rev-vdW-DF2+U predicts that C$_{10}$H$_{22}$MnN$_4$O$_{16}$P$_4$ [P$\bar{1}$] (pressurized to 5 GPa) (remark: doubtful) has a mean electron effective mass of 6.79 electron masses.